Simulation summary

At the DD-r2SCANH with spin-orbit coupling level, InSb₂P₃S₁₂ in I4̄ shows a DD-r2SCANH minimum direct gap minus fundamental gap of 0.12 eV.
At the DD-r2SCANH with spin-orbit coupling level, Nb₄MgLi₂O₈ in P2/m shows a DD-r2SCANH minimum direct gap minus fundamental gap of 0.05 eV.
According to DD-r2SCANH with spin-orbit coupling, AlCuTe₂ in Pmc2₁ has a DD-r2SCANH minimum direct gap minus fundamental gap of 0.00 eV.
According to DD-r2SCANH with spin-orbit coupling, K₂TeS₂ in Cmc2₁ has a DD-r2SCANH minimum direct gap minus fundamental gap of 0.09 eV.
At the DD-r2SCANH with spin-orbit coupling level, AlGaSe₃ in R3m shows a DD-r2SCANH minimum direct gap minus fundamental gap of 0.02 eV.
According to DD-r2SCANH with spin-orbit coupling, WAsS₂ in P3 has a DD-r2SCANH minimum direct gap minus fundamental gap of 0.63 eV.
At the DD-r2SCANH with spin-orbit coupling level, Tl5VO5 in P1 shows a DD-r2SCANH minimum direct gap minus fundamental gap of 0.05 eV.
At the DD-r2SCANH with spin-orbit coupling level, Sn₅Zr₃O₁₆ in Cmmm shows a DD-r2SCANH minimum direct gap minus fundamental gap of 0.00 eV.
According to DD-r2SCANH with spin-orbit coupling, SrTe₃O₈ in P4₂/m has a DD-r2SCANH minimum direct gap minus fundamental gap of 0.04 eV.
At the DD-r2SCANH with spin-orbit coupling level, Ga₂Hg₄Te₆IBr in P1 shows a DD-r2SCANH minimum direct gap minus fundamental gap of 0.05 eV.
According to DD-r2SCANH with spin-orbit coupling, SnTiPb₂O₆ in P4mm has a DD-r2SCANH minimum direct gap minus fundamental gap of 0.00 eV.
At the DD-r2SCANH with spin-orbit coupling level, cubic ZrBaO₃ in Pm3̄m shows a DD-r2SCANH minimum direct gap minus fundamental gap of 0.22 eV.
According to DD-r2SCANH with spin-orbit coupling, Zn₂SiS₂ in Imm2 has a DD-r2SCANH minimum direct gap minus fundamental gap of 0.17 eV.
According to DD-r2SCANH with spin-orbit coupling, KBaGeNbO₆ in F4̄3m has a DD-r2SCANH minimum direct gap minus fundamental gap of 0.00 eV.
According to DD-r2SCANH with spin-orbit coupling, ZnMgSiO₄ in Pnma has a DD-r2SCANH minimum direct gap minus fundamental gap of 0.00 eV.
According to DD-r2SCANH with spin-orbit coupling, zinc-blende GaSb in F4̄3m has a DD-r2SCANH minimum direct gap minus fundamental gap of 0.00 eV.
According to DD-r2SCANH with spin-orbit coupling, MoNS in R-3m has a DD-r2SCANH minimum direct gap minus fundamental gap of 0.11 eV.
At the DD-r2SCANH with spin-orbit coupling level, SnGeO₄ in I4₁md shows a DD-r2SCANH minimum direct gap minus fundamental gap of 0.00 eV.
According to DD-r2SCANH with spin-orbit coupling, Ga₂BaSiS₆ in P1 has a DD-r2SCANH minimum direct gap minus fundamental gap of 0.14 eV.
According to DD-r2SCANH with spin-orbit coupling, RuN₃Cl₂ in P1̄ has a DD-r2SCANH minimum direct gap minus fundamental gap of 0.01 eV.
At the DD-r2SCANH with spin-orbit coupling level, WBeO₄ in F4̄3m shows a DD-r2SCANH minimum direct gap minus fundamental gap of 0.32 eV.
According to DD-r2SCANH with spin-orbit coupling, Sn₂ZnO₃ in Imm2 has a DD-r2SCANH minimum direct gap minus fundamental gap of 0.14 eV.
At the DD-r2SCANH with spin-orbit coupling level, Na3BiSe3 in R3c shows a DD-r2SCANH minimum direct gap minus fundamental gap of 0.10 eV.
At the DD-r2SCANH with spin-orbit coupling level, AlBeAsTe in Pmn2₁ shows a DD-r2SCANH minimum direct gap minus fundamental gap of 0.01 eV.